Computed values

rhombohedral Bi2Te2Se (R-3m, no. 166), sheet, 1 monolayer by PBE0@PBE → EA 4.05 eV
zinc-blende BP, Li_i^0 defect, 54-atom host supercell by PBEsol → maximum host-atom displacement 0.054 Å
trigonal CrFeTe2(10-10) (P-3m1, no. 164), film thickness 10.4 Å by SevenNet-l3i5 (machine-learned potential) → surface energy σ 0.43 J/m^2
trigonal AuScSSe (P3m1, no. 156) by LDA (remark: doubtful: it includes the strain energy of another functional's geometry) → ΔE_f -0.95 eV per atom